First-principles data

PET-OMAD-S (machine-learned potential) predicts that InAl3As4 [P3m1] has a formation energy of -0.35 eV/atom.

SevenNet-0 (machine-learned potential) predicts that Hf3O8V [Immm] has a volume of 12.2 Å³/atom.

DFT-r2SCAN predicts that CuLa2Pt [Amm2] (-1.2% equibiaxial strain in (100)) has a longest distance from Cu to its first shell of neighbours of 3.148 Å and a strain normal to the (100) plane of 1.568 %.

rVV10 gives cyclohexaselenium (Se) (2 GPa) a lowest optical phonon at the zone centre (negative if imaginary) of 88.81 cm⁻¹.

DFT-r2SCAN predicts that BeAu2SiS4 [I-4] (remark: doubtful) has a hole mass (harmonic mean over directions) of 0.942 m_e.

PET-OMat-S (machine-learned potential) gives HfN2Zn [R-3m] a bulk modulus of 163 GPa.

BEEF-vdW gives Al2Bi3Ga3Sb2 [C2] a volume of 32.8 Å³/atom.

DFT-PBEsol predicts that Al3Ru2Ti [P4/mmm] (in the TiCo2Al3 lattice) has a resistivity times mean free path, ρλ (along c) of 11.42 10⁻¹⁶ Ω m².

DFT-r2SCAN predicts that Nb3V [Fm-3m] (in the TiNb3 lattice) (remark: doubtful) has an electron-phonon coupling constant λ of 2.094 and an electrons' mean free path at 300 K of 1.361 nm.

N12 gives GaSiZr6 [P-6m2] a volume of 19.7 Å³/atom.

PET-OMAD-S (machine-learned potential) predicts that AlAs4Ga6P3 [R3m] has a bulk modulus of 70 GPa.

N12 gives CaYCo2Ge2 [C2/m] a volume of 17.7 Å³/atom.

DFT-PBEsol predicts that PbSSnTe [P21/m] has a formation energy of -0.41 eV/atom.

DFT-r2SCAN predicts that CrNb2CN2 [Immm] has a formation energy of -0.84 eV/atom.

SCAN gives VRu2Zn [Fm-3m] (at 10 GPa) a volume of 12.7 Å³/atom.

PBEsol+D3(BJ) predicts that BaGeSb [P-6m2] (in the BaGeAs lattice) (remark: doubtful) has a mean Fermi velocity of 6.546 10⁵ m/s.

PET-MAD-S 1.6 (machine-learned potential) gives MgGaTlSe2Te2 [C2] a shear modulus (Hill average) of 16.30 GPa, a Young's modulus (Hill average) of 41.35 GPa, a Poisson's ratio (Hill average) of 0.269, a longitudinal speed of sound in a polycrystal of 3.063 km/s, a transverse speed of sound in a polycrystal of 1.723 km/s and an elastic Debye temperature of 182.2 K.

MACE-MPA-0+D3(BJ) (machine-learned potential) predicts that AlGa2InSe6 [Cm] has a bulk modulus of 55 GPa.

AM05 predicts that AuMg3Pt2 [P4/mmm] (-1.5% equibiaxial strain in (110)) has a density of states within about 0.2 eV of the Fermi level of 0.237 states/eV per atom, an energy relative to the unstrained cell of 4.455 meV/atom and a mean in-plane stress, positive in tension of -3.049 GPa.

SOGGA gives Ge2S5SnTe [P1] (remark: doubtful: it includes the strain energy of another functional's geometry) a formation energy of -0.25 eV/atom.

PET-OMAD-S (machine-learned potential) gives Hg4Se2Te5Zn3 [R3m] a volume of 30.1 Å³/atom.

DFT-PBEsol predicts that HfW [Fd-3m] has a formation energy of 0.13 eV/atom.

DFT-HSE06 predicts that BaSeSrTe [R3m] has a calculated smallest direct gap of 2.989 eV and a hole mass (harmonic mean over directions) of 0.445 m_e.

DFT (LDA) predicts that HLuO [R-3m] has an electron effective mass of 0.69 m_e.

rev-vdW-DF2 predicts that As4Se3 [R-3m] (at 3 GPa) has a volume of 21.5 Å³/atom.

DFT-PBEsol predicts that IrLa [Cmcm] has an electron-phonon coupling constant λ of 0.155 and an electrons' mean free path at 300 K of 16.50 nm.

DFT-HSE06 gives Au4MgY [F-43m] a calculated band gap of 0.00 eV.

DFT-PBEsol predicts that wurtzite-kesterite Ag2S4SnZn has a lowest optical phonon at the zone centre (negative if imaginary) of 35.30 cm⁻¹.

PET-OMAD-S (machine-learned potential) predicts that Mg2Cd2BeTe5 [R3m] has a shear modulus (Hill average) of 13.77 GPa, a Young's modulus (Hill average) of 37.04 GPa, an elastic constant C11 of 58.54 GPa, an elastic constant C12 of 29.78 GPa, an elastic constant C13 of 27.24 GPa and an elastic constant C33 of 74.32 GPa.

DD-RSH-CAM predicts that BLi2S4Sc [I-4] (in the Li2AlBS4 lattice) has a calculated smallest direct gap of 4.338 eV.

DFT-HSE06 predicts that AsBrMgSe2 [C2/m] (in the MgSbSe2Br lattice) has a calculated smallest direct gap of 1.640 eV.

HSE06+D3 gives TeSe2 [C2] (+1.6% uniaxial strain along [010], other dimensions held) (remark: without LO-TO splitting) a highest zone-center phonon of 236 cm-1.